compound  symmetry  case  method  remark  result
(100) face of β-ZrF4  -  reaction Zr(CH3CN)2* + 4 F* → Zr vacancy + ZrF4(CH3CN)2(g) at a top Zr atom (originally bonded to 6 F), 1.54 nm² supercell  HSE06-D3(BJ)//r2SCAN+rVV10  not checked against measurements  desorption energy of the etch product 4.29 eV
Ta2AlC  P63/mmc, #194  vacancy-mediated migration of rhodium, occupying the Al lattice site, associated with a missing Al atom  RPBE on r2SCAN geometries  the same calculation in r2SCAN missed its lab check  activation energy of diffusion at a fixed vacancy concentration 0.85 eV
an extra Li atom in amorphous HfAl2O5  -  Fermi level at mid-gap  DFT (r2SCAN)  not checked against measurements; a learned potential made the glass  most stable charge state 1 e
AlN (wurtzite), Zn content 8.33% and Hf content 8.33% of cation sites  -  (0001) film, -2% biaxial strain, Al40Zn4Hf4N48 SQS cell, homogeneous polarization switching via the h-BN-like structure  HSE06 on r2SCAN+rVV10 geometries  -  computed band gap (at the transition state) 3.29 eV
oxidation of the Si-H linkage of cluster Si(NH2)3-H (H-rich nitride/polysilazane model) by H2O2 in H2O  -  pathway other than the lowest located, oxidation via two or more elementary steps, 3 additional waters treated explicitly, 1 molar etchant  PBE0-D3(BJ)/SMD//B3LYP-D4  this method missed its lab check; the vibrations don't confirm a saddle  Gibbs energy barrier at 25 °C (largest rise from the reactants or any minimum reached first) 81.9 kJ/mol
polar orthorhombic (Pca21) Hf0.25Zr0.75O2 with Y on 6.25% of the cation sites and compensating vacancies on 1.56% of the O sites  -  stress-free, one quasi-random Zr23Hf7Y2O63 cell, uniform polarization reversal with the polar and spacer layers swapping roles  r2SCAN+rVV10  -  volume per cation site (at the transition state) 34.07 Å³; computed band gap (at the transition state) 4.12 eV
fluorinated (110) surface of rutile SnO2 bearing 9.3 F atoms per nm²  -  reaction Sn(acnac)* + 3 F* → Sn vacancy + SnF3(acnac)(g) (acnac = 4-iminopent-2-en-2-olate) at a top Sn atom (originally bonded to 5 O and 1 F), 1.29 nm² supercell  RPBE//r2SCAN+rVV10  not checked against measurements; a state may be metastable; sensitive to the slab's thickness  desorption energy of the etch product 1.18 eV
cubic BN  -  vanadium on the boron site, charge +1, spin 1/2, about D2d symmetry, nucleus: B with 4 N at 1.56 to 1.57 Å, 3.62 Å from the atom with the most spin, mean of 4 alike  r2SCAN on HSE06 geometries  -  quadrupole coupling eQVzz/h of ¹¹B -0.12 MHz; net spin on the atom (in its Voronoi cell) 0.000 electrons
In-Ga-Zn oxide (amorphous, 2:1:2 metal atomic ratio)  -  O atom (bonded to 3 In and 1 Ga; 3.98 Å from the defect) at interstitial H (charge +1; as a hydroxyl; nearest metals In at 2.5 Å, In at 2.5 Å, In at 2.7 Å, Zn at 3.0 Å and In at 3.3 Å)  DFT (r2SCAN)  such values missed their lab check; a learned potential made the glass  quadrupole coupling C_Q of ¹⁷O 4.42 MHz; field-gradient asymmetry η 0.29
Os  P63/mmc, #194  vacancy-mediated migration of rhenium, occupying the Os lattice site, associated with a missing Os atom  DFT (r2SCAN)  -  Bader charge of Re (in the lowest state) 0.50 e; magnetic moment of Re (in the lowest state) 0 μB; relaxation volume (in the lowest state) -3.6 Å³; shortest Re-Os distance (in the lowest state) 2.67 Å
a Ge dangling bond (backed by three Si) with N in place of the Ge near the interface of SiO2 on relaxed Si0.75Ge0.25(001)  -  0.6 Å into the Si0.75Ge0.25 from interface 2  DFT (r2SCAN)  one site in one model; not checked against measurements  passivation reaction energy (negative if exothermic) exchanging atoms with N2 molecules and Ge (Fermi level at mid-gap of Si0.75Ge0.25) -1.09 eV
the gas-phase oxidative addition TaHCp2 + HF → TaH2Cp2F  -  -  PBE0-D3(BJ)//ωB97X-D3(BJ)  the same calculation in ωB97M-V missed its lab check on transition metals' reaction enthalpies; strong spin-orbit coupling is left out  reaction enthalpy at 298 K -170.5 kJ/mol